First-principles data

formula  system  method  remark  result
chlorinated alpha-Al2O3(0001), terminal Cl at 5.1 per nm² and bridging OH at 5.1 per nm²  reaction O-H* + Si2Cl6 → O-Si(SiCl3)Cl2* + HCl (first ligand exchange; SiCl3 = trichlorosilyl), cell area 1.37 nm²  HSE06-D3(BJ)//r²SCAN+rVV10  -  computed gap of the thin slab with its surface states (before the step) 6.88 eV; highest occupied level of the slab (before the step, relative to vacuum) -9.46 eV; lowest unoccupied level of the slab (before the step, relative to vacuum) -2.58 eV; computed gap of the thin slab with its surface states (after the step, with any gaseous product gone) 5.21 eV; highest occupied level of the slab (after the step, with any gaseous product gone, relative to vacuum) -8.47 eV; lowest unoccupied level of the slab (after the step, with any gaseous product gone, relative to vacuum) -3.26 eV
a-Si3N4 with 4.3 NH2/nm² and 4.3 NH/nm²  etch step (*N)2SiF2 + HCl(g) → (*N)SiClF2 + *NH (HCl breaking the Si-N back bond; once the site has reacted with 1 HF), 1.16 nm² slab cell, reaction at the Si with starting bonds of 1.59 and 1.60 Å to F and 1.71 and 1.73 Å to N, of which the 1.71 Å one is cleaved  r²SCAN+rVV10  one patch of a glass that a learned potential made; one site of one small amorphous model; the saddle covers only a later part of the step; the saddle may be that of another motion; the surface is metastable, as it has a lower form  computed gap of the thin slab with its surface states (at the transition state) 4.02 eV
OCH3-terminated α-cristobalite SiO2(101) at 4.9 OCH3 nm⁻²  etch step (*O)3Si(OCH3) + HF(g) + H2O(g) → (*O)2SiF(OCH3) + *OH + H2O(g) (HF breaking the Si-O back bond, with H2O as the proton's relay), cell area 1.63 nm²  r²SCAN+rVV10  -  computed gap of the thin slab with its surface states (before the step) 6.24 eV; computed gap of the thin slab with its surface states (at the transition state) 5.90 eV
4H-SiC(0001) surface with each topmost Si atom terminated by one H atom  etch step (*C)3Si• + FNO(g) → (*C)3SiF + NO(g) (the dangling bond taking F from FNO), cell area 0.98 nm²  HSE06-D3(BJ)//r²SCAN+rVV10  on the hexagonally stacked one of this polytype's two terraces  computed gap of the thin slab with its surface states (before the step) 2.22 eV; highest occupied level of the slab (before the step, relative to vacuum) -5.64 eV; lowest unoccupied level of the slab (before the step, relative to vacuum) -3.42 eV; computed gap of the thin slab with its surface states (after the step, with any gaseous product gone) 3.43 eV; highest occupied level of the slab (after the step, with any gaseous product gone, relative to vacuum) -6.72 eV; lowest unoccupied level of the slab (after the step, with any gaseous product gone, relative to vacuum) -3.29 eV
unpassivated Si(100) with a p(2×2) buckled-dimer reconstruction  reaction Si2Cl6 → SiCl3* + SiCl3* (dissociative adsorption; SiCl3 = trichlorosilyl), cell area 1.18 nm²  r²SCAN+rVV10  its k-points omit Γ, so the gap may be too wide  computed gap of the thin slab with its surface states (before the step) 0.44 eV; computed gap of the thin slab with its surface states (after the step, with any gaseous product gone) 0.65 eV
fluorine-passivated Ge(100)-2×1 surface with one fluorine atom on each dimer atom  etch step (*Ge)2GeF2 + Br2(g) → (*Ge)GeBrF2 + *GeBr (Br2 breaking the Ge-Ge back bond; once the site has reacted with 1 F2), cell area 1.28 nm²  HSE06-D3(BJ)//r²SCAN+rVV10  its k-points omit Γ, so the gap may be too wide  computed gap of the thin slab with its surface states (before the step) 1.75 eV; highest occupied level of the slab (before the step, relative to vacuum) -7.62 eV; lowest unoccupied level of the slab (before the step, relative to vacuum) -5.87 eV; computed gap of the thin slab with its surface states (after the step, with any gaseous product gone) 1.77 eV; highest occupied level of the slab (after the step, with any gaseous product gone, relative to vacuum) -7.60 eV; lowest unoccupied level of the slab (after the step, with any gaseous product gone, relative to vacuum) -5.83 eV
bare Cu2O(111)  reaction ZnEt2 → ZnEt* + Et* (dissociative adsorption), cell area 1.24 nm²  HSE06-D3(BJ)//r²SCAN+rVV10  the reference surface relaxed to a lower form  computed gap of the thin slab with its surface states (before the step) 2.02 eV; highest occupied level of the slab (before the step, relative to vacuum) -5.67 eV; lowest unoccupied level of the slab (before the step, relative to vacuum) -3.65 eV; computed gap of the thin slab with its surface states (at the transition state) 2.04 eV; computed gap of the thin slab with its surface states (with the products adsorbed) 1.96 eV
clean (10-10) facet of GaN  etch step NF3(g) → 3 F (each on 1 Ga) + N (on 1 N), which frees N2, with the surface's Ga-N formed, and Ga-N and Ga-N parted (NF3 breaking its N-F bond), cell area 0.99 nm²  HSE06-D3(BJ)//r²SCAN+rVV10  -  computed gap of the thin slab with its surface states (before the step) 2.82 eV; highest occupied level of the slab (before the step, relative to vacuum) -6.32 eV; lowest unoccupied level of the slab (before the step, relative to vacuum) -3.50 eV; computed gap of the thin slab with its surface states (at the transition state) 1.55 eV; computed gap of the thin slab with its surface states (with the products adsorbed) 2.58 eV
Si0.5Ge0.5(100), with OH on each dimer's Si and H on its Ge, on alternate sides of the row  etch step (*Ge)2(*GeH)Si(OH) + HF(g) + H2O(g) → (*Ge)(*GeH)SiF(OH) + *GeH + H2O(g) (HF breaking the Si-Ge back bond, with H2O as the proton's relay), at the Si that starts bonded to O at 1.66, Ge at 2.39, Ge at 2.39 and Ge at 2.46 Å, whose 2.39 Å bond breaks, 1.22 nm² cell  HSE06-D3(BJ)//r²SCAN+rVV10  its k-points omit Γ, so the gap may be too wide; one random arrangement of the alloy  computed gap of the thin slab with its surface states (before the step) 1.89 eV; highest occupied level of the slab (before the step, relative to vacuum) -4.99 eV; lowest unoccupied level of the slab (before the step, relative to vacuum) -3.10 eV; computed gap of the thin slab with its surface states (after the step, with any gaseous product gone) 2.00 eV; highest occupied level of the slab (after the step, with any gaseous product gone, relative to vacuum) -5.37 eV; lowest unoccupied level of the slab (after the step, with any gaseous product gone, relative to vacuum) -3.37 eV
hydroxylated rutile SnO2(110), with 4.7 terminal OH and 4.7 bridging OH per nm²  reaction O-Sn(OMe)3* + H2O → O-Sn(OH)(OMe)2* + MeOH (co-reactant's ligand exchange; following O-H* + Sn(OMe)4 → O-Sn(OMe)3* + MeOH; the grafted Sn is bonded to one O and one OH of the surface), cell area 1.29 nm²  HSE06-D3(BJ)//r²SCAN+rVV10  sensitive to the slab's thickness; the starting surface has a lower form  computed gap of the thin slab with its surface states (before the step) 2.20 eV; highest occupied level of the slab (before the step, relative to vacuum) -7.28 eV; lowest unoccupied level of the slab (before the step, relative to vacuum) -5.08 eV; computed gap of the thin slab with its surface states (at the transition state) 2.11 eV; computed gap of the thin slab with its surface states (after the step, with any gaseous product gone) 2.09 eV; highest occupied level of the slab (after the step, with any gaseous product gone, relative to vacuum) -7.25 eV
fluorinated wurtzite ZnO(10-10), with 11.9 F per nm²  etch step *ZnF + *O + HF(g) + HF(g) → *ZnF-F + *O-H + HF(g), where F is shared with Zn and Zn (HF splitting its H-F bond over ZnF and O, with a second HF as the proton's relay), at a site with one Zn that starts bonded to O at 1.88, O at 1.93, O at 1.99 and F at 2.05 Å, 1.34 nm² cell  r²SCAN+rVV10  the saddle covers only a later part of the step; the saddle may be that of another motion; the surface is metastable, as it has a lower form  computed gap of the thin slab with its surface states (at the transition state) 1.71 eV
hydroxylated monoclinic HfO2(-111), with 2.3 terminal OH, 2.3 bridging OH and 2.3 H2O per nm²  reaction O-H* + Hf(NEtMe)4 → O-Hf(NEtMe)3* + HNEtMe (first ligand exchange), 1.31 nm² cell  HSE06-D3(BJ)//r²SCAN+rVV10  -  computed gap of the thin slab with its surface states (before the step) 5.84 eV; highest occupied level of the slab (before the step, relative to vacuum) -7.30 eV; lowest unoccupied level of the slab (before the step, relative to vacuum) -1.46 eV; computed gap of the thin slab with its surface states (at the transition state) 3.98 eV
fluorinated bixbyite-phase In2O3(111), surface F density 10.1 nm⁻²  etch step *InF4 + HCl(g) → *InF4-Cl + H (on 1 F) (HCl splitting its H-Cl bond), cell area 1.78 nm²  HSE06-D3(BJ)//r²SCAN+rVV10  one edge is a state of the slab's back; the surface has many forms, and lower ones may exist  computed gap of the thin slab with its surface states (before the step) 2.50 eV; highest occupied level of the slab (before the step, relative to vacuum) -8.45 eV; lowest unoccupied level of the slab (before the step, relative to vacuum) -5.96 eV; computed gap of the thin slab with its surface states (at the transition state) 2.50 eV
clean AlAs(001)-c(4×4)β surface  reaction Si2H6(g) → SiH3* + SiH3* (dissociative adsorption) at the two atoms of one dimer (bare As and bare As), mid-block dimer, 1.28 nm² cell  HSE06-D3(BJ)//r²SCAN+rVV10  its k-points omit Γ, so the gap may be too wide  computed gap of the thin slab with its surface states (before the step) 1.63 eV; highest occupied level of the slab (before the step, relative to vacuum) -5.55 eV; lowest unoccupied level of the slab (before the step, relative to vacuum) -3.92 eV; computed gap of the thin slab with its surface states (at the transition state) 1.60 eV
clean (010) face of beta-Ga2O3  etch step (*F)(*O)2(*OH)GaF2 → the surface without it + GaF3(g) (GaF3 leaving; once the site has reacted with 3 HF), cell area 1.37 nm²  HSE06-D3(BJ)//r²SCAN+rVV10  other bonds change too; the surface is metastable, as it has a lower form  computed gap of the thin slab with its surface states (after the step, with any gaseous product gone) 3.03 eV; highest occupied level of the slab (after the step, with any gaseous product gone, relative to vacuum) -7.04 eV; lowest unoccupied level of the slab (after the step, with any gaseous product gone, relative to vacuum) -4.01 eV
bare GeO2 rutile (110)  etch step *OH + *OH → *O + H2O(g) (H2O forming from OH and a neighbouring OH; once the site has reacted with 2 HCl), cell area 1.07 nm²  r²SCAN+rVV10  sensitive to the slab's thickness; the initial surface may have a lower form  computed gap of the thin slab with its surface states (before the step) 2.34 eV